{"formula": "LiCuGa2Te4", "sg": "I-4", "xc": "HSE", "calculated least direct gap [eV]": 1.81, "density [g/cm³]": 5.22, "energy above competing phases [meV/atom]": 6}